BaCu30O16 in C222 / r²SCAN+U / volume: 14 Å³ per atom
MgAl2SiP4 in I-4 / r2SCAN / volume: 21 Å³ per atom
K2SrHgSbAs in Pmc21 / r2SCAN / volume: 32 Å³ per atom
In2Th3Y in Fmm2 / r2SCAN / volume: 30 Å³ per atom